According to DFT-HSE06, the B_Si-Ti_Si associate in β-Si3N4 [P63/m] (in its lowest form at each charge) (remark: the pair may not be bound; not checked against measurements) has a trace of the relaxation volume tensor for q = -2, EF at the VBM of 2.7 Å^3 and a charge-state -2 relaxation volume, Fermi level pinned to the conduction band edge of -1.8 Å^3.

At the TASK on r²SCAN+rVV10 geometries level, 2H-MoSe2 (P63/mmc) with P on 1% of the Se sites (3.2×10²⁰ cm⁻³) (bulk layered crystal, periodic array of neutral dopants, at the undoped r2SCAN+rVV10 lattice, no spin-orbit coupling) (remark: the same calculation in HSE06 missed its lab check; the mass is rough, as the band is strongly mixed) shows a m*h,opt of 1.02 m_0 and a ħω_p of 0.662 eV.

According to rev-vdW-DF2, the reaction Ir(MeCp)(chd)* → Ir(chd)* + (MeCp)* on Ir(211) precovered with 7.7 NH per nm² (1.82 nm² cell, chd: 1,3-cyclohexadiene) (remark: this method missed its lab check on clean surfaces' barriers; an adsorbate's ring lies on the surface, and has nearly left its metal; the barrier may be far too high, as the path may not begin at the reactant's lowest pose) has a reaction barrier measured from the adsorbed reactant of 0.66 eV.

At the B3LYP-D4/C-PCM level, the second transition state in the aqueous cleavage of the B-O bond of B(OH)2-OSi(OH)3 (a cluster model of borosilicate glass) by OH⁻ (2 further explicit waters, etchant at 1 mol/L, associative path; at this point: 2 H transfers) shows a B-O bond distance (bond to the leaving group) of 1.462 Å and a modulus of the imaginary frequency ωi of 981 1/cm.

At the ωB97M-V//ωB97X-D3(BJ) level, the gas-phase ion-pair formation e⁻ + TiH(iPr)3 → TiH(iPr)2⁺ + iPr⁻ + e⁻ (remark: not checked against measurements) shows a thermochemical onset at 0 K of 8.24 eV.

According to DFT-r2SCAN, cleavage through a sheet of Mo on Cu sites in the (100) plane of Cu [Fm-3m] (3.92 Mo per nm² or 1 per 4 primitive cells of the plane, neutral cell, cut between atomic planes 1.79 Å apart, with Mo on the relaxed surface after cleaving) has a net Bader charge of molybdenum of 0.50 e, a shortest Mo-Cu interatomic distance of 2.543 Å, a Mo height above the topmost host atom of 0.21 Å and a Mo site moment, m(Mo) of 2.05 μ_B.

At the ωB97M-V/SMD//B3LYP-D4 level, the second transition state in the aqueous oxidation of the Si-H bond of Si(SiH3)2(OH)-H (a cluster model of silicon) by H2O2 with NH3 (3 further explicit waters, etchant at 1 mol/L, its parts already together, multistep oxidation; at this point: H-O forms, Si-H breaks and O-O breaks) shows a Wiberg bond index of the Si–H bond to the leaving group of 0.60, an intrinsic atomic orbital (IAO) charge on the Si center of 0.93 e and a charge of the departing H atom in the intrinsic atomic orbital basis of -0.14 e.

At the HISS level, the Sn_Ga-V_In associate in InGaZnO4 [P2/m] (with its cations ordered, on the In site with 6 O neighbours at a mean 2.19 Å, net spin 1 μB at charge -1 and 0 μB at charge -2) (remark: the same atoms are lower as another defect; such barriers missed their lab check, and real ones can be far lower) shows a height of the crossing point above the initial-state minimum in the configuration coordinate diagram, electron capture at q = -1 of 0.13 eV, a ΔEb for e⁻ capture (Marcus), initial charge state -1 of 0.16 eV and a non-radiative hole-capture barrier by Marcus theory, starting from charge state -2 of 0.05 eV.

According to ωB97X-D3(BJ), gaseous V(NHMe)4⁻ (triplet, anion of: tetrakis(methylamido)vanadium) has a Hirshfeld charge of the vanadium atom of 0.35 e, a Hirshfeld charge on each methylamido ligand of -0.34 e, a Hirshfeld spin population on the V atom of 1.80 and a Hirshfeld spin population on each methylamido ligand of 0.05.

At the DFT-r2SCAN level, an In atom (bonded to 6 O; 2.40 Å from the defect) at interstitial H (charge +1; as a hydroxyl; nearest metals Ga at 2.3 Å, In at 2.4 Å, Ga at 2.5 Å, In at 2.7 Å and Ga at 2.8 Å) in amorphous indium gallium oxide with an atomic In:Ga ratio of 1:5 (remark: such values missed their lab check, which had only other elements; a learned potential made the glass; the sign means little, as η is near 1) shows a nuclear quadrupole interaction constant C_Q(¹¹⁵In) of -234 MHz and an asymmetry ηQ of the quadrupole coupling tensor of 0.94.

At the DD-r²SCAN level, the Y_Al-V_O associate in sapphire (Al2O3) (net spin 1 μB at charge +1 and 0 μB at charge 0) (remark: such values missed their lab check) shows a vertical photoluminescence energy for electron capture at charge +1 of 3.16 eV, a vertical electron photoionization energy of the defect in charge state 0 of 6.15 eV, an Eem^vert (h⁺ capture, initial q = 0) of 4.00 eV and a vertical photoionisation energy for hole release from charge state +1 of 6.98 eV.

According to DFT-r2SCAN, Ni_Co at the Σ5 (310)[001] STGB in fluorite-type CoSi2 (1.12 solute atoms per nm²) (remark: a lower structure may exist) has a nearest-neighbor Ni-Si distance (shortest) of 2.33 Å, a nearest-neighbor Ni-Co distance (shortest) of 2.51 Å, a Bader-analysis charge state of the nickel solute (negative = electrons gained) of -0.19 e and an expansion normal to the boundary relative to the clean boundary of 0.01 Å.

According to BEEF-vdW on rescaled rev-vdW-DF2 geometries, Mg in place of one Si atom in the top plane of the Si-terminated C49-TiSi2(021) surface (axes a < c < b) (remark: the same calculation in rev-vdW-DF2 missed its lab check on pure metals; the real surface would probably be partly covered by its own adatoms; metastable, as the impurity lies lower away from the site) has an E_sub (Mg replacing Si, solid Mg and Si as references) of 0.09 eV and a segregation energy E_seg with respect to the same type of site at a depth of 5.4 Å (negative if this site is favoured) of -1.20 eV.

At the one-shot HSE06 on r²SCAN+rVV10 orbitals and geometries level, a free-standing (-201) film of 6 cation layers cut from β (C2/m) Ga2O3 (indexed on a 12.2 × 3.0 × 5.8 Å cell, 2×1 cell, with 1 × (O replaced by 2 Cl) on each face per 45 Å² cell) (remark: not checked against measurements; the k-mesh can miss a band edge) shows an energy from the valence band maximum to the vacuum level (average of both surfaces) of 9.32 eV, an Eea averaged over the two sides of 5.30 eV and a calculated VBM–CBM gap (counting any surface states) of 4.02 eV.

At the DFT-r2SCAN level, the In_Si substitutional defect near the amorphous SiO2–amorphous InGaZnO4 interface, model 2 (3.0 Å into the amorphous SiO2 from interface 1, at a site bonded to 4 O, Fermi level at the VBM of amorphous InGaZnO4, against tetragonal In and Si) (remark: one site in one model; not checked against measurements) shows a formation energy for a defect charge of -1 of 7.34 eV.

At the binary-encounter-Bethe (BEB) theory on G0W0 levels//ωB97X-D3(BJ) level, gaseous IrHF2 (name: difluorohydridoiridium) (remark: not checked against measurements) shows a total electron-impact ionization cross section at the peak of 8.61 Å² and an electron impact energy at maximum σ_ion of 92 eV.